Compound & Symmetry & Method & Result \\
\hline
Hf5In6Zr & Immm, No. 71 & r²SCAN & imaginary dielectric function ε2 (interband only) at 3 eV 16; imaginary dielectric function ε2 (interband only) at 5 eV 12 \\
HfTi3Si4 & Pm & r²SCAN & imaginary dielectric function ε2 (interband only) at 3 eV 13; imaginary dielectric function ε2 (interband only) at 5 eV 12 \\
AgCa2In5 & Cmcm, No. 63 & r²SCAN & imaginary dielectric function ε2 (interband only) at 3 eV 13; imaginary dielectric function ε2 (interband only) at 5 eV 3.3 \\
Pt2ZnGa4 & R-3m & r²SCAN & imaginary dielectric function ε2 (interband only) at 3 eV 12; imaginary dielectric function ε2 (interband only) at 5 eV 5.7 \\
CuIr2Ru & P4/mmm, No. 123 & r²SCAN & imaginary dielectric function ε2 (interband only) at 3 eV 18; imaginary dielectric function ε2 (interband only) at 5 eV 6.2 \\
PdRhTi2 & P4/mmm, No. 123 & r²SCAN & imaginary dielectric function ε2 (interband only) at 3 eV 16; imaginary dielectric function ε2 (interband only) at 5 eV 12 \\
S5SeY6 & C2/m, No. 12 & r²SCAN & imaginary dielectric function ε2 (interband only) at 3 eV 1.5; imaginary dielectric function ε2 (interband only) at 5 eV 3.7 \\
Sc3Sn5 & Fddd, No. 70 & r²SCAN & imaginary dielectric function ε2 (interband only) at 3 eV 17; imaginary dielectric function ε2 (interband only) at 5 eV 8.3 \\
AuPt4 & Immm, No. 71 & r²SCAN & imaginary dielectric function ε2 (interband only) at 0.5 eV 197; imaginary dielectric function ε2 (interband only) at 0.75 eV 122; imaginary dielectric function ε2 (interband only) at 1 eV 62; imaginary dielectric function ε2 (interband only) at 1.25 eV 42; imaginary dielectric function ε2 (interband only) at 1.5 eV 31; imaginary dielectric function ε2 (interband only) at 2 eV 20 \\
Sr2Cu4Ge3Si & P-4m2 & r²SCAN & imaginary dielectric function ε2 (interband only) at 0.5 eV 48; imaginary dielectric function ε2 (interband only) at 0.75 eV 29; imaginary dielectric function ε2 (interband only) at 1 eV 19; imaginary dielectric function ε2 (interband only) at 1.25 eV 21; imaginary dielectric function ε2 (interband only) at 1.5 eV 16; imaginary dielectric function ε2 (interband only) at 2 eV 7.9 \\
BaIn3Sn & Cmcm & r²SCAN & imaginary dielectric function ε2 (interband only) at 0.5 eV 48; imaginary dielectric function ε2 (interband only) at 0.75 eV 30; imaginary dielectric function ε2 (interband only) at 1 eV 24; imaginary dielectric function ε2 (interband only) at 1.25 eV 25; imaginary dielectric function ε2 (interband only) at 1.5 eV 25; imaginary dielectric function ε2 (interband only) at 2 eV 27 \\
Ca2RhCu3Ga4 & P-4m2 & r²SCAN & imaginary dielectric function ε2 (interband only) at 3 eV 6.6; imaginary dielectric function ε2 (interband only) at 5 eV 6.2 \\
AuMn2S4 & Fd-3m, No. 227 & r²SCAN & imaginary dielectric function ε2 (interband only) at 3 eV 11; imaginary dielectric function ε2 (interband only) at 5 eV 6.7 \\
Al3CuNb12 & Pmmm, No. 47 & r²SCAN & imaginary dielectric function ε2 (interband only) at 3 eV 20; imaginary dielectric function ε2 (interband only) at 5 eV 11 \\
CaPd2GaGe & P4/nmm & r²SCAN & imaginary dielectric function ε2 (interband only) at 3 eV 4.6; imaginary dielectric function ε2 (interband only) at 5 eV 5.9 \\
MgYZn & P63/mmc, No. 194 & r²SCAN & imaginary dielectric function ε2 (interband only) at 3 eV 17; imaginary dielectric function ε2 (interband only) at 5 eV 6.0 \\